First-principles data

crystal	symmetry	system	functional	remark	result	measured
NaBaAgSnTe3S	P1	-	SCAN	doubtful: it includes the strain energy of another functional's geometry	ΔHf -0.87 eV/atom	-
CsReCl6	R-3	-	r2SCAN+D3(BJ)-ATM	-	total magnetic moment per atom 0.25 μB per atom	-
intermetallic ZnLaAg2	R-3m	keeping the MgLaAg2 lattice	GGA-PBEsol	-	lowest ω_opt(Γ) (< 0 if imaginary) 22.82 cm⁻¹	-
LaPdGe2Si	I4mm	ε_biax = +2% in the (100) plane, all other strains zero	LDA	doubtful	ΔE vs. the undeformed cell 10.42 meV atom⁻¹	-
NbS2 (niobium sulfide)	R-3m	ε_biax = -1.5% in the (0001) plane, all other strains zero	HSE06+D3(BJ)	-	calculated band gap 0.00 eV	unstrained NbS2 (2H, P63/mmc): band gap = 0 eV (a metal, no gap)
Sr2ThAg2S5 (strontium thorium silver sulfide)	C2/m	-	SG4	-	ΔHf -1.43 eV/atom	-
intermetallic PdAu2Sn4	R-3m	-	PET-MAD-S 1.6 (machine-learned potential)	-	mean atomic volume 23.1 Å3/atom	-
intermetallic Ti2CoAl3	R-3m	-	LDA	-	D(E) averaged from about 0.2 eV below to about 0.2 eV above EF 1.067 states/eV per atom	-
δ′-NbN	P63/mmc	-0.8% uniaxial strain along [0001]	GGA-PBEsol	-	ρλ figure of merit for basal-plane transport 22.83 10⁻¹⁶ Ω m²; ρλ along the c-axis 15.42 10⁻¹⁶ Ω m²; ΔE vs. the undeformed cell 1.203 meV atom⁻¹; uniaxial normal stress (compression negative) -4.648 GPa	-
CuPt-ordered Ga0.5Al0.5As	-	(0001) plane strained biaxially by -0.75%	GGA-PBEsol	-	ΔE vs. the undeformed cell 1.434 meV atom⁻¹; half-trace of the in-plane stress tensor (compression negative) -1.227 GPa	-
ordered In0.2Al0.8P	R3m	-	SOGGA	-	directionally averaged hole effective mass (harmonic mean) 0.362 m_e	-
Cd3HgSe3Te	P3m1	-	GGA-PBEsol	-	lowest ω_opt(Γ) (< 0 if imaginary) 20.04 cm⁻¹; isotropic average of the lattice thermal conductivity tensor at room temperature 1.463 W m⁻¹ K⁻¹; phonon thermal conductivity perpendicular to the c-axis at room temperature 1.625 W m⁻¹ K⁻¹; mean κ_lat of the monoisotopic crystal at room temperature 1.475 W m⁻¹ K⁻¹	-
Sr4MgS5	I4/mmm	-	WC	-	ΔHf -2.14 eV/atom	-
LiK2AgO2 (lithium potassium silver oxide)	I4/mmm	-	r2SCAN+D3(BJ)	-	calculated direct gap Eg,dir 2.280 eV	-
Ga7P2As2Sb3	I-4m2	keeping the In7P2As2Sb3 lattice	GGA-PBEsol	-	calculated band gap 0.00 eV	-
intermetallic Zr3CoNi2Al3	P-62m	-	HSE06	-	mean atomic volume 15.7 Å3/atom	-